Simulation summary

PBEsol predicts that a lone tin adatom on otherwise adsorbate-free β-Si3N4(0001) (unreacted with the surface) (remark: the same calculation in r2SCAN+rVV10 missed its lab check; the program warned about an electronic state; the surface is metastable, as it has a lower form) has a binding energy against the free atom (positive if bound) of 4.13 eV.
HSE06+D3(BJ)//r2SCAN+rVV10 gives a single Re adatom on a free monolayer of MoS2, with one top S in 16 missing (unreacted with the surface) (remark: the same calculation in r2SCAN+rVV10 missed its lab check) a binding energy against the free atom (positive if bound) of 5.00 eV.
r2SCAN+rVV10 gives a single Fe adatom on Ti(0001) (unreacted with the surface) (remark: this method missed its lab check; the slab's magnetism may be an artefact) a binding energy against the free atom (positive if bound) of 3.91 eV.
HSE06+D3(BJ)//r2SCAN+rVV10 gives a single Nb atom adsorbed on monolayer 1T-SnS2 (including reactions with the surface) (remark: the same calculation in r2SCAN+rVV10 missed its lab check; it reacts with the surface, and a lower structure may well be missing) a binding energy against the free atom (positive if bound) of 5.89 eV.
r2SCAN+rVV10 gives a lone Mg adatom on the CH3-terminated Si(111) surface, one CH3 per top-layer Si atom (unreacted with the surface) (remark: this method missed its lab check) a binding energy against the free atom (positive if bound) of 0.11 eV.
RPBE gives a single Ag adatom on Mo(110)-(2×1)-O with 0.5 ML of O in threefold hollow sites (unreacted with the surface) (remark: the same calculation in r2SCAN+rVV10 missed its lab check) a binding energy against the free atom (positive if bound) of 1.50 eV.
RPBE gives a single Ti adatom on clean RuAl(110) (unreacted with the surface) (remark: the same calculation in r2SCAN+rVV10 missed its lab check) a binding energy against the free atom (positive if bound) of 5.37 eV.
RPBE gives a single Ir adatom on W(110), with half a layer of O in threefold hollows (2×1) (including any reaction with the surface) (remark: the same calculation in r2SCAN+rVV10 missed its lab check; it reacts with the surface, and a lower structure may well be missing) a binding energy against the free atom (positive if bound) of 6.03 eV.
r2SCAN+rVV10 gives a single Re adatom on clean RuO2(110) (including reactions with the surface) (remark: this method missed its lab check; it reacts with the surface, and a lower structure may well be missing; the slab's magnetism may be an artefact) a binding energy against the free atom (positive if bound) of 6.84 eV.
PBEsol gives a Bi adatom on Pt(111) (unreacted with the surface) (remark: the same calculation in r2SCAN+rVV10 missed its lab check) a binding energy against the free atom (positive if bound) of 4.79 eV.
r2SCAN+rVV10 gives a single Al adatom on monolayer MoTe2 (unreacted with the surface) (remark: this method missed its lab check) a binding energy against the free atom (positive if bound) of 1.44 eV.
r2SCAN+rVV10 gives a single Nb adatom on bare WC(0001), ending in W (unreacted with the surface) (remark: this method missed its lab check) a binding energy against the free atom (positive if bound) of 5.79 eV.